DFT results

Within r2SCAN + T-matrix and Boltzmann transport, the point defect Fe_Ga in β-gallium sesquioxide (Ga octahedral site, q=+1, 2 unpaired spins, no phonon scattering by free carriers, 1E20 cm-3) (remark: this method missed its lab check on dopants that give free carriers; the defect's scattering is probably a little low; leaves out scattering by the defect's spin or reorientation; the change in the bonds probably reaches beyond the atoms calculated) is found to have a mean phonon scattering rate at 1.5 THz due solely to defect-induced IFC changes of 0.43 ns⁻¹, a mean phonon scattering rate at 2 THz due solely to defect-induced IFC changes of 1.9 ns⁻¹, a mean phonon scattering rate at 3 THz due solely to defect-induced IFC changes of 7.0 ns⁻¹, a mean phonon scattering rate at 4 THz due solely to defect-induced IFC changes of 29 ns⁻¹ and a mean phonon scattering rate at 6 THz due solely to defect-induced IFC changes of 35 ns⁻¹.